Calculated properties

Ba2AuTaO6 (P21/m) was studied in HSE06 with spin-orbit coupling where it matters, at 300 K, where its m*_DOS,h (HSE06) equals 4.41 m0. Within r2SCAN meta-GGA, Ba3Sc2O6 (I4/mmm) is found to have a density ρ of 5.38 g/cm^3, an E_compound − E_competing phases of -11 meV/atom and a crystal binding energy relative to isolated atoms of 6.16 eV atom⁻¹. Within r2SCAN meta-GGA, MoMn2B4 (Immm) is found to have an atomic volume of 8.6 Å^3/atom. Within HSE06 hybrid DFT, BaYInO4 (Pca21) is found to have an atomic volume of 15.6 Å^3/atom. Within perturbation theory (r2SCAN), BiAs2S4 (P1) is found to have an electronic dielectric constant supplied to AMSET of 9.5. Within r2SCAN+DMFT at 600 K with no U on the anions, NaRuO4 (I41/a) (double counting: following, bands: r2scan, kelvin: 600, wavelength: 633) is found to have a band gap in the paramagnetic state (DMFT optics) of 0.0 eV, a 633 nm optical reflectivity within DMFT of 18 %, an α(633 nm) from DMFT of 2.2 per μm, a conductivity spectral weight from 0 to 0.5 eV in DMFT, normalised to its band-theory value of 96 %, a fraction of incident solar energy absorbed by the flat metal surface in DMFT of 79 % and a visible light transmittance of a 10 nm film (DMFT) of 79.5 %. Within r2SCAN meta-GGA, ordered ZnTe0.75S0.25 (Pmn21) is found to have a bulk modulus B0 of 55 GPa. Within r2SCAN+rVV10, AgZnInSe3 (Cm) (remark: with a line 81% as strong at 189 cm⁻¹) is found to have a frequency of the most intense infrared-active mode of 208 1/cm. Within Meep, on r2SCAN+U with the gap of HSE06, DyFeO3 (Pm-3m) is found to have an ER of the wire-grid polarizer (WGP) at 248 nm of 4.0 dB and an optical transmission through the wire-grid polarizer (WGP) at 248 nm of 82 %. Within HSE06 hybrid DFT, Na2Sb4O11 (R-3c) is found to have an atomic volume of 11.7 Å^3/atom. diamond cubic Si was studied in r2SCAN meta-GGA, where its clamped-ion permittivity ε∞ computed with the r2SCAN functional equals 11.71. In the lab, it shows an electronic permittivity of 11.9 (300 K). Ni3(AsO4)2 (Cmce) was studied in r2SCAN+U, where its MFP above which phonons contribute half of κL at room temperature from the Boltzmann transport equation with r²SCAN+U equals 80.0 nm and its r2SCAN+U BTE 4ph share of heat-carrying phonon scattering at room temperature equals 2.9 %.